Computed values

rev-vdW-DF2 gives the (110) face of chalcopyrite SnZnP2 (I-42d, no. 122) (slab thickness = 8.0 Å) a conduction band minimum below the vacuum level of 4.67 eV. As measured, SnZnP2 (chalcopyrite, I-42d) has an electron affinity of 4.25 eV.